DFT results

reaction Ru(hfac)2* + O* → Ru(hfac)* + CF3C(O)2CHC(CF3)O* on Ru(0001), hfac: hexafluoroacetylacetonate
functional: harmonic transition-state theory on r2SCAN+rVV10//rev-vdW-DF2
remark: the same calculation in rev-vdW-DF2 missed its lab check on barriers; close to its periodic image, so may depend on the cell's size; only an estimate, as no saddle converged
base-10 logarithm of the per-site forward rate constant in s⁻¹ at 200 °C and unit coverages: -22.8
base-10 logarithm of the per-site forward rate constant in s⁻¹ at 300 °C and unit coverages: -16.3
base-10 logarithm of the per-site forward rate constant in s⁻¹ at 400 °C and unit coverages: -11.7
log10(k_rev/s⁻¹) at 300 °C, per site at unit coverages: -1.7

gaseous SnH3(NHtBu), name: (tert-butylamido)trihydridotin
functional: PBE0-D3(BJ)//ωB97X-D3(BJ)
remark: not checked against measurements
IP_vert: 8.19 eV
IE_ad: 7.60 eV

the aqueous cleavage of the Si-Cl bond of SiH3-Cl by F⁻, 3 further explicit waters, etchant at 1 mol/L, associative path
functional: r2SCAN-D4/SMD//B3LYP-D4
remark: this method missed its lab check; rough, as its top isn't a saddle
ΔG‡ at 25 °C (maximum rise in G from the reactants or any prior minimum): 28.7 kJ mol⁻¹
log10 of the reaction rate per bond in 1/s from the Eyring equation at 25 °C with 1 M etchant: 7.8

water molecule taken up intact or as two OH groups by amorphous InGaZnO4 formed by cooling at 270 kelvin per picosecond, at a site beside a void where it rests at charge 0 as two hydroxyls, with O bonded to Ga at 1.85 Å, In at 2.09 Å, and O bonded to Zn at 1.96 Å, Zn at 2.01 Å, Zn at 2.15 Å, Fermi level at the conduction band minimum, against water vapour
functional: DFT-HSE06
remark: a learned potential made the glass; not checked against measurements, and a related check on crystals missed; without dispersion; one site in one model
E_f (q = 0): -1.84 eV

free-standing (001) slab of polar orthorhombic (Pca21) Hf0.5Zr0.5O2 with 4 cation layers, in-plane cell relaxed, areas from the as-cut cell, no adsorbates, polar axis along [001], Hf and Zr on alternating planes, faces identified by the as-cut polarization
functional: one-shot HSE06 on r2SCAN+rVV10 orbitals and geometries
remark: not checked against measurements; the film left that phase as it relaxed, and what it became depends on the search
slab energy in excess of the bulk crystal divided by the total area of both surfaces: 0.778 J/m^2
total energy relative to the bulk m-phase (P21/c): 387.6 meV per cation

single Mo atom on Se-deficient freestanding monolayer 1T-PtSe2, one Se atom removed from the top surface
functional: RPBE on r2SCAN+rVV10 geometries
remark: the same calculation in r2SCAN+rVV10 missed its lab check; a lower state that displaces an atom of the sheet isn't counted
E_b at the lowest-energy site, relative to the free atom (positive = bound): 3.31 eV
relative energy of the deepest site (zero: adatom on pristine sheet): -2.15 eV

InF3 surface with (01-12) orientation, reaction In* + F* + C2H6(g) → In(C2H5)* + HF(g) at a top In atom (originally bonded to 6 F), surface unit cell of 1.17 nm²
functional: rev-vdW-DF2//r2SCAN+rVV10
remark: not checked against measurements; a state may be metastable
reaction energy ΔE for taking up the ligand: 1.28 eV

gas-phase ion-pair formation e⁻ + RhCp(C2H4) → Rh(C2H4)⁺ + Cp⁻ + e⁻
functional: r2SCAN-D4//ωB97X-D3(BJ)
remark: not checked against measurements
0 K thermochemical threshold energy: 8.75 eV

Pca2₁ ZrO2 with an uncompensated oxygen-vacancy concentration of 6.25% of the O sublattice, unclamped Zr32O60 supercell, homogeneous polarization inversion that interconverts the polar and nonpolar layers
functional: DFT (LDA)
remark: not checked against measurements; an electronic state is unsure; a structure has almost no gap, so the k-mesh may be too coarse
E_reversed − E_initial (dopants fixed in place): 27.2 meV per formula unit

gas-phase reaction Al(EtCp)(CH3)2 → Al(CH3)3 + cyclo[C(CH2)CHCHCHCH]
functional: ωB97M(2)//PBE0-D3(BJ)
remark: the same calculation in ωB97M-V missed its lab check on main-group barriers; a bond opens before this saddle, over an unknown barrier
activation enthalpy at 298 K (one step): 200.2 kJ mol⁻¹

surface-fluorinated wurtzite ZnO(10-10), θ(F) = 11.9 nm⁻², ligand transfer F* + HCl → Cl* + HF, which hands Cl to a top Zn atom (originally bonded to 4 F and 1 O), surface unit cell of 1.34 nm²
functional: transition-state theory on RPBE//r2SCAN+rVV10
remark: r2SCAN+rVV10 missed its lab check on barriers; the surface is metastable, as it has a lower form
base-10 logarithm of the forward rate per unoccupied site in s⁻¹, from the gas at 1 Torr, 150 °C: -2.7
base-10 logarithm of the forward rate per unoccupied site in s⁻¹, from the gas at 1 Torr, 250 °C: -1.7
base-10 logarithm of the forward rate per unoccupied site in s⁻¹, from the gas at 1 Torr, 350 °C: -1.1

free-standing (110) slab of polar orthorhombic (Pca21) HfO2 with 8 cation layers, P ∥ c, 5 H2O(ads) per face, 36 Å² cell
functional: r2SCAN+rVV10
remark: not checked against measurements
total energy referenced to the bulk monoclinic (P21/c) crystal and isolated H2O molecules at T = 0 K: -226.1 meV per cation
relative energy of the parent bulk polymorph, referenced to bulk monoclinic P21/c: 44.8 meV per cation